CuAg3Mo2Te8 (space group F222, #22)
functional: HSE
calculated band gap Eg: 0.46 eV

ordered Cd0.75Hg0.25S (space group Pm-3m, #221)
functional: r²SCAN+rVV10
remark: doubtful
k at 589 nm: 0.124